First-principles data

CaMg2Si4As6 (P312) by DFT-PBEsol => calculated least direct gap 1.01 eV, calculated band gap with spin-orbit coupling 0.42 eV
Cu3GaAl2O6 (P-3m1) by DFT-HSE06 => calculated least direct gap 3.93 eV, calculated band gap with spin-orbit coupling 2.99 eV